Calculated properties

| compound | symmetry | functional | remark | energy of mixing from Sr2NbTiO6 and Ca2NbTiO6 in the P4/mmm structure [meV/atom] |
|---|---|---|---|---|
| SrCaNbTiO6 | Pmmm | SevenNet-l3i5 (machine-learned potential) | doubtful: the cell and its end members may not have kept one structure | -0.190 |